Computed values

[r2SCAN+rVV10//rev-vdW-DF2] HCHO* → CH2* + O* on Cp-precovered Ru(0001) (1.9 Cp/nm²), surface cell area 1.59 nm² (remark: the same calculation in rev-vdW-DF2 missed its lab check on clean surfaces' barriers; any barrier to entering the layer is left out): transition-state energy relative to the gas-phase reactant = -0.64 eV
[r2SCAN+rVV10//rev-vdW-DF2] decomposition of surface-bound Si2H6 to surface-bound SiH3SiH2 and H on Mo(321) with 10.8 coadsorbed F atoms per nm², surface cell area 1.11 nm² (remark: the same calculation in rev-vdW-DF2 missed its lab check on clean surfaces' barriers; the saddle is mainly another motion than the bond's breaking; the top lies below the separated reactants or products): transition-state energy relative to the gas-phase reactant = -1.53 eV